{"formula": "titanium(IV) oxide-B", "xc": "SCAN0", "calculated min. direct gap [eV]": 5.669, "experiment": "TiO2 (anatase, I41/amd): smallest direct gap = 3.5 eV"}
{"formula": "BaCa2MgSi2O8", "sg": "P-3", "xc": "HSE06", "frequency of the lowest Γ-point optical mode (negative values denote imaginary frequencies) [cm⁻¹]": 79.94}
{"formula": "Ba5La", "sg": "P4/mmm", "xc": "r²SCAN", "highest phonon frequency at q = 0 for the cell used in the calculation [cm⁻¹]": 78.58}
{"formula": "As2Ga5N6Sb3", "sg": "P3m1", "xc": "HSEsol", "remark": "doubtful: this method may have relaxed the cell to another structure than the given one", "V/N [Å³/atom]": 16}
{"formula": "CsCl-type caesium iodide", "case": "at 0.5 GPa", "xc": "r²SCAN", "Voigt–Reuss–Hill shear modulus [GPa]": 8.73, "isotropic Young's modulus in the Voigt–Reuss–Hill (VRH) scheme [GPa]": 21.87, "stiffness matrix element C11 [GPa]": 27.13, "stiffness matrix element C12 [GPa]": 8.59, "stiffness matrix element C44 [GPa]": 8.38, "experiment": "CsI (CsCl type, Pm-3m) at ambient pressure: C11 = 24.46 GPa (single crystal, 298 K, adiabatic), C12 = 6.7 GPa (single crystal, 298 K), C44 = 6.3 GPa (single crystal, 298 K); CsI (Pm-3m) at ambient pressure: shear modulus = 7.4 GPa (298 K, Hill average of single-crystal elastic constants, ultrasonic); CsI (cubic, Pm-3m) at ambient pressure: Young's modulus = 18 GPa (293 K, polycrystal average from single-crystal data)"}
{"formula": "rubidium calcium hydride", "sg": "Pm-3m", "xc": "M06-SX", "calculated min. direct gap [eV]": 4.945}
{"formula": "ordered Al0.75Ga0.25P0.25As0.25Sb0.5", "sg": "Amm2", "xc": "HSE06", "V/N [Å³/atom]": 25}
{"formula": "R-phase bismuth iron oxide", "case": "-1% biaxial strain in the (10-10) plane", "xc": "DSH", "total magnetic moment per atom [μB/atom]": 0.0, "experiment": "BiFeO3 (perovskite): saturation moment per atom = 0.01 μB (in a saturating field, 5 K, weak ferromagnetism of canted antiferromagnet, epitaxial film, SQUID magnetometry)"}